Task: estimate the r2SCAN+rVV10 with HSE06 band edges result for a cubic VN(100) contact to chalcopyrite AgInTe$_2$(001) (remark: this method failed a lab check: a barrier's change between two metals on one substrate).
Answer: Schottky barrier height for electrons 0.731 eV and Schottky barrier height for holes 0.0653 eV

Task: estimate the r2SCAN+rVV10 with HSE06 band edges result for a cubic Ca(100) contact to cubic CaS(100), lattice match 2 (remark: this method failed a lab check: a barrier's change between two metals on one substrate).
Answer: Schottky barrier height for electrons 0.177 eV and Schottky barrier height for holes 3.22 eV

Task: estimate the r2SCAN+rVV10 with HSE06 band edges result for Fd-3m TiW(110) [bcc (110)] on F-43m AlSb(110) (remark: this method failed a lab check: a barrier's change between two metals on one substrate).
Answer: Schottky barrier height for electrons 0.673 eV and Schottky barrier height for holes 0.881 eV

Q: What does r2SCAN+rVV10 with HSE06 band edges give for a cubic TbHg(100) contact to B1 MgO(100) (remark: this method failed a lab check: a barrier's change between two metals on one substrate; 4f levels left out)?
A: The Schottky barrier height for electrons is 1.70 eV and the Schottky barrier height for holes is 4.99 eV.

Task: estimate the r2SCAN+rVV10 with HSE06 band edges result for an Ir(001) coating on CaTiO$_3$(100) (orthorhombic perovskite structure).
Answer: Schottky barrier height for electrons 0.485 eV

Task: estimate the r2SCAN+rVV10 with HSE06 band edges result for a cubic YSb(100) contact to cubic AlSb(100) (remark: this method failed a lab check: a barrier's change between two metals on one substrate).
Answer: Schottky barrier height for electrons 1.47 eV and Schottky barrier height for holes 0.0838 eV

Q: What does r2SCAN+rVV10 with HSE06 band edges give for a cubic PdCu$_3$(110) contact to antifluorite Na$_2$Te(110), lattice match 2 (remark: this method failed a lab check: a barrier's change between two metals on one substrate)?
A: The Schottky barrier height for electrons is 1.08 eV and the Schottky barrier height for holes is 1.64 eV.

Task: estimate the r2SCAN with hybrid band edges result for amorphous BLaO3 on 4H-SiC (remark: a learned potential made the glass; this method failed a lab check: barrier for electrons).
Answer: conduction band discontinuity (barrier for electrons) 1.48 eV

Task: estimate the r2SCAN with HSE06 band edges result for WSi2 on Si(001).
Answer: Schottky barrier height for electrons 0.612 eV and Schottky barrier height for holes 0.507 eV
In experiments on WSi2 on Si, the Schottky barrier for electrons is 0.67 eV (n-type, low doping) and the Schottky barrier for holes is 0.43 eV (p-type).

Q: What does r2SCAN+rVV10 with HSE06 band edges give for a trigonal Sb$_2$Te(0001) contact to rhombohedral InF$_3$(01-12) (remark: this method failed a lab check: a barrier's change between two metals on one substrate)?
A: The Schottky barrier height for electrons is 0.752 eV and the Schottky barrier height for holes is 5.69 eV.

Q: What does r2SCAN+rVV10 with HSE06 band edges give for a hexagonal Ru(10-10) contact to cubic Mg$_3$NF$_3$(100) (remark: this method failed a lab check: a barrier's change between two metals on one substrate)?
A: The Schottky barrier height for electrons is 2.47 eV and the Schottky barrier height for holes is 3.02 eV.

Task: estimate the r2SCAN+rVV10 with HSE06 band edges result for P-6m2 WC(10-10) on P21/c ZrO2(110) (remark: this method failed a lab check: a barrier's change between two metals on one substrate).
Answer: Schottky barrier height for electrons 2.10 eV and Schottky barrier height for holes 3.10 eV

Task: estimate the r2SCAN+rVV10 with HSE06 band edges result for a Cr(110) coating on LaScO$_3$(100) (orthorhombic perovskite structure).
Answer: Schottky barrier height for electrons 1.46 eV

Q: What does r2SCAN+rVV10 with HSE06 band edges give for a trigonal TiTe$_2$(0001) contact to cubic BaTe(100) (remark: this method failed a lab check: a barrier's change between two metals on one substrate)?
A: The Schottky barrier height for electrons is 1.83 eV and the Schottky barrier height for holes is 0.218 eV.

Task: estimate the r2SCAN with HSE06 band edges result for the InGaAs$_2$(110)/Zr$_5$Si$_3$ interface (remark: this method failed a lab check: a barrier's change between two contacts on one III–V crystal; this method failed a lab check: a barrier's change between two nitrides or other such compounds on Si or Ge).
Answer: Schottky barrier height for electrons -0.383 eV and Schottky barrier height for holes 0.902 eV

Task: estimate the r2SCAN+rVV10 with HSE06 band edges result for C2/c Pd5B2(100) on R-3 ZnPdF6(01-12) (remark: this method failed a lab check: a barrier's change between two metals on one substrate).
Answer: Schottky barrier height for electrons 1.79 eV and Schottky barrier height for holes 2.11 eV

Task: estimate the r2SCAN with HSE06 band edges result for the Si(001)/Lu$_3$Si$_5$ interface.
Answer: Schottky barrier height for electrons 0.0483 eV and Schottky barrier height for holes 1.07 eV

Task: estimate the r2SCAN+rVV10 with HSE06 band edges result for I4/mmm In(110) on Ia-3 In2O3(100) (remark: this method failed a lab check: a barrier's change between two metals on one substrate).
Answer: Schottky barrier height for electrons -0.331 eV and Schottky barrier height for holes 2.93 eV

Task: estimate the r2SCAN+rVV10 with HSE06 band edges result for a NiAl(110) coating on ZrO$_2$(−111) (baddeleyite structure).
Answer: Schottky barrier height for electrons 1.46 eV

Q: What does r2SCAN+rVV10 with HSE06 band edges give for Ga(010)/ML SnS (remark: the sheet didn't stay whole; this method failed a lab check: a barrier's change between two contacts, against spectra)?
A: The Schottky barrier height for electrons is 0.883 eV and the Schottky barrier height for holes is 1.26 eV.

Task: estimate the r2SCAN+rVV10 with HSE06 band edges result for Pm-3m ScRh3(100) on I-4 Cu2ZnSnS4(100) (remark: this method failed a lab check: a barrier's change between two metals on one substrate).
Answer: Schottky barrier height for electrons 0.532 eV and Schottky barrier height for holes 0.797 eV

Task: estimate the r2SCAN+rVV10 with HSE06 band edges result for a tetragonal MoB(001) contact to tetragonal PbF$_4$(001) (remark: this method failed a lab check: a barrier's change between two metals on one substrate).
Answer: Schottky barrier height for electrons 0.0603 eV and Schottky barrier height for holes 3.70 eV

Task: estimate the r2SCAN+rVV10 with HSE06 band edges result for Fm-3m Co2MnSi(110) on Fd-3m Mg2GeO4(110) (remark: this method failed a lab check: a barrier's change between two metals on one substrate).
Answer: Schottky barrier height for electrons 1.96 eV and Schottky barrier height for holes 3.29 eV

Task: estimate the r2SCAN+rVV10 with HSE06 band edges result for a hexagonal TaSi$_2$(0001) contact to hexagonal AlN(11-20), lattice match 2 (remark: this method failed a lab check: a barrier's change between two metals on one substrate).
Answer: Schottky barrier height for electrons 2.47 eV and Schottky barrier height for holes 3.18 eV

Task: estimate the r2SCAN+rVV10 with HSE06 band edges result for Cmcm TaB(010) on F-43m BAs(110) (remark: this method failed a lab check: a barrier's change between two metals on one substrate).
Answer: Schottky barrier height for electrons 1.30 eV and Schottky barrier height for holes 0.451 eV

Q: What does r2SCAN+rVV10 with HSE06 band edges give for Cmcm Y3Ge4(001) on F-43m AlP(110) (remark: this method failed a lab check: a barrier's change between two metals on one substrate)?
A: The Schottky barrier height for electrons is 0.398 eV and the Schottky barrier height for holes is 1.87 eV.

Task: estimate the r2SCAN+rVV10 with HSE06 band edges result for a bcc Cr(110) contact to cubic CdS(110) (remark: this method failed a lab check: a barrier's change between two metals on one substrate).
Answer: Schottky barrier height for electrons -0.264 eV and Schottky barrier height for holes 2.37 eV

Task: estimate the r2SCAN+rVV10 with HSE06 band edges result for a monoclinic Ni$_3$Sn$_4$(001) contact to cubic CaS(100) (remark: this method failed a lab check: a barrier's change between two metals on one substrate).
Answer: Schottky barrier height for electrons 1.03 eV and Schottky barrier height for holes 2.36 eV

Q: What does r2SCAN+rVV10 with HSE06 band edges give for Fm-3m Co2MnSn(100) on Fm-3m CaS(100) (remark: this method failed a lab check: a barrier's change between two metals on one substrate)?
A: The Schottky barrier height for electrons is 0.627 eV and the Schottky barrier height for holes is 2.77 eV.

Task: estimate the r2SCAN+rVV10 with HSE06 band edges result for P4/mmm MnAl(001) on Fm-3m NaCl(100) (remark: this method failed a lab check: a barrier's change between two metals on one substrate).
Answer: Schottky barrier height for electrons 2.09 eV and Schottky barrier height for holes 4.60 eV

Q: What does r2SCAN+rVV10 with HSE06 band edges give for an orthorhombic Nb$_2$C(011) contact to ReO3-type ScF$_3$(100) (remark: this method failed a lab check: a barrier's change between two metals on one substrate)?
A: The Schottky barrier height for electrons is 1.87 eV and the Schottky barrier height for holes is 6.92 eV.

Q: What does r2SCAN+rVV10 with HSE06 band edges give for a cubic TiN(100) contact to B1 NaI(100) (remark: this method failed a lab check: a barrier's change between two metals on one substrate)?
A: The Schottky barrier height for electrons is 1.15 eV and the Schottky barrier height for holes is 3.32 eV.